Calculations on ordered Ge0.125Si0.875 in I213 with the study of doping limits (r²SCAN, against HSE06's band edges) yield a p-type Fermi level limit above Ev of -1.40 eV and an n-type doping limit below the conduction band minimum of -1.10 eV.

With r2SCAN, we obtain for low albite (AlNaSi3O8) a net magnetic moment μ of 0.00 μB per atom.

With PBEsol, we obtain for Nb2CH2 in P-3m1 (face: (0 0 1)) an average surface energy of the equilibrium crystal shape of 1.53 J m⁻², a proportion of the equilibrium particle surface occupied by the dominant facet type of 69 %, a flatness of the Wulff polyhedron of 1.49, an elongation of the Wulff shape of 1, a sphericity of the Wulff shape of 0.82 and a formation energy ΔEf for a 5 nm crystallite of -0.392 eV per atom.

Calculations on the (100) surface of MnAl2O4 spinel in Fd-3m with r²SCAN+U yield an adsorption energy of H2O at a cation site of -0.73 eV, an adsorption energy of NH3 at a cation site of -0.92 eV and a H2O adsorption energy minus NH3 adsorption energy on a metal/metalloid cation of 0.19 eV.

Calculations on Al5Zn2Ba in Immm with r2SCAN yield a density ρ of 4.20 g cm⁻³, an energy above the lowest-energy combination of other phases of 32 meV atom⁻¹, a cohesive energy (E_coh) of 3.04 eV per atom and a D(EF) of 0.25 per eV per atom.

With r²SCAN+rVV10, we obtain for MgBiCsSe3 in P21/m a density ρ of 4.95 g cm⁻³, an energy above the lowest-energy combination of other phases of 23 meV atom⁻¹ and a cohesive energy (E_coh) of 3.29 eV per atom.

With r2SCAN, we obtain for Al2CoFe4(10-17) surface in R-3m a specific surface energy of 2.21 J m⁻².

With r2SCAN, we obtain for CrBiCa2O6 in Cmc21 a V/N of 14.5 Å³/atom.

With r²SCAN+rVV10, we obtain for AlBa3Sb3 in Cmce a density ρ of 4.96 g cm⁻³, an energy above the lowest-energy combination of other phases of -29 meV atom⁻¹ and a cohesive energy (E_coh) of 3.82 eV per atom. Experimentally, it has a density of 4.998 g/cm³ (orthorhombic, X-ray density).

With the study of a defect (r²SCAN+rVV10, along one configuration coordinate), we obtain for a Co_{Ga} center in Ga7Te10 in R32 a FWHM of the defect emission band at 300 K of 0.40 eV and a Huang-Rhys factor of the defect of 62.2.

With r2SCAN, we obtain for Fe2La2P2N in C2/m a largest local moment of 2.34 μB, a μ0M of 0.00 T, an abs(P(EF)) of 0.00 % and a lowest energy among non-FM spin configurations, referenced to FM of -58 meV per magnetic atom.

With r2SCAN, we obtain for Al7Sc8NiF48(01-12) surface in R-3 a specific surface energy of 0.78 J m⁻².